With rev-vdW-DF2, we obtain for CuO (No. 225) a near-Fermi-level density of states (DOS, window half-width ≈ 0.2 eV) of 0.744 states/eV per atom and a mean Fermi speed of 4.574 10⁵ m/s.